crystal & symmetry & method & result \\
\hline
Zr5Pb3O & P63/mcm & r²SCAN & net moment 0.00 μB per atom \\
AgGa & Pmma & r²SCAN & energy of formation 0.06 eV per atom \\
BeIn2F4 & Pnma & an independent-particle absorption spectrum (r2SCAN, shifted to HSE06's gap) & birefringence at 589 nm 0.229; refractive index at 589 nm 2.08; calculated height of the onset of absorption above the band gap 0.32 eV \\
Sn2P2S6 & R-3 & HSE & calculated band gap 2.07 eV \\